{"compound": "hexagonal Tl3Cl2Br", "space_group": "#187", "method": "DFT-PBE", "ΔHf [eV/atom]": -0.99}
{"compound": "monoclinic Pb6S5Se", "space_group": "#10", "method": "SevenNet-0 (machine-learned potential)", "ΔHf [eV/atom]": -0.55}